LDA predicts that MgGeSn₄O₆ (P4mm) has a calculated band gap of 0.7 eV. PBE predicts that ordered Mg₀.₅Zn₀.₅Te (P4̄m2) (under biaxial strain of +1.6% in the (110) plane) has a calculated band gap of 1.4 eV. PW91 gives PdNi₃ (Cmmm) (uniaxial strain ε = +1% along [001]) a calculated band gap of 0.0 eV. HSE06@PBE gives Y₂InGaO₆ (P6̄m2) a calculated band gap of 3.7 eV. HSE06@PBE predicts that 3C-silicon carbide (F4̄3m) (under biaxial strain of -0.5% in the (111) plane) has a calculated band gap of 2.2 eV. In experiments on unstrained SiC (3C, F-43m), the band gap is 2.2 eV (bulk). HSE06 gives CdHgSeTe (P3m1) (-1.5% [0001] uniaxial strain, lateral dimensions fixed) a calculated band gap of 0.3 eV. r2SCAN+rVV10 gives Ni3PtSi4 (Pm) (+4.5% shear strain between [100] and [010]) a calculated band gap of 0.0 eV. LDA gives ordered Ge₀.₃Si₀.₇ (R3m) a calculated band gap of 0.3 eV. Experiment gives Ge0.3Si0.7 (alloy, amorphous) an optical gap of 1.5 eV (film, hydrogenated amorphous alloy).